## In4AlPAs4 [Imm2, #44], P = 4.5 GPa
r²SCAN results
V/N: 25.1 Å³/atom

## SnPAsO6 [P312, #149]
GGA-PBEsol results
B_0: 138 GPa

## La3MnSb [P4mm, #99]
r²SCAN results
remark: doubtful
mean nearest-neighbour (NN) spacing: 2.665 Å

## NbTi2SiC4 [P3m1, #156]
r2SCAN+SOC results
theoretical band-gap energy: 0.00 eV